Calculated properties

formula & symmetry & functional & E$_f$ [eV/atom] \\
\hline
CsRb5ZnFeO5 & Cm & r2SCAN+U & -1.4 \\